With r²SCAN+D3(BJ), we obtain for ordered SbSeI₀.₇₅Cl₀.₂₅ in #8 a calculated min. direct gap of 0.831 eV. With HSE, we obtain for In2Al4P3Sb3 in P3m1 (on the lattice of In2Ga4P3Sb3) a calculated min. direct gap of 1.077 eV. With HSE, we obtain for In₂BAlSb₂P₂ in #1 a calculated min. direct gap of 0.948 eV and an orientationally averaged effective hole mass (harmonic average) of 0.153 m_e. Measurements on unstrained LiNbO3 (R3c) find a smallest direct gap of 3.9 eV (single crystal, 298 K, direct transition). With GW (G0W0 from HSE06), we obtain for ferroelectric lithium metaniobate (+0.5% biaxial strain in the (11-20) plane) a calculated min. direct gap of 5.705 eV. Calculations on monoclinic disilver carbonate with r²SCAN+rVV10+SOC yield a calculated min. direct gap of 1.534 eV. Calculations on Ba₂CaS₃ in #164 with HSE yield a calculated min. direct gap of 3.445 eV. With M06-SX, we obtain for Y2SSe2 in Immm (on the lattice of Sc2SSe2) a calculated min. direct gap of 1.913 eV. Calculations on magnesium aluminium oxide spinel in #227 (-3% biaxial strain in the (110) plane) with HSE yield a calculated min. direct gap of 7.369 eV. With HSE, we obtain for Cu₂HgGeS₂Te₂ in #42 (on the lattice of Cu2HgSnS2Te2) (remark: doubtful) a calculated min. direct gap of 0.600 eV. With EV93, we obtain for Na2LiTaS4 in P-42m (-1% uniaxial strain along [100]) a calculated min. direct gap of 3.480 eV. Calculations on ordered In₀.₅Ga₀.₂₅Al₀.₂₅Se in #5 (+3% biaxial strain in the (001) plane) with HSE yield a calculated min. direct gap of 2.268 eV. Calculations on Y₃Ag₄InSe₈ in #12 (on the lattice of Y3Ag4InS8) with HSE yield a calculated min. direct gap of 1.287 eV. With DD-r²SCANH, we obtain for Ti₂PtNiGe₂ in #160 (-2% uniaxial strain along [0001]) a calculated min. direct gap of 1.599 eV. With HSE, we obtain for BaCaSn2O6 in Imm2 a calculated min. direct gap of 3.404 eV. Calculations on Cd₅HgS₄Se₂ in #156 with LDA yield a calculated min. direct gap of 0.229 eV. Calculations on B₂NAs in #115 (-0.8% uniaxial strain along [001]) with HSE yield a calculated min. direct gap of 0.658 eV, a strain energy per atom of 0.861 meV per atom and a σ_uniaxial (tensile > 0) of -3.491 GPa.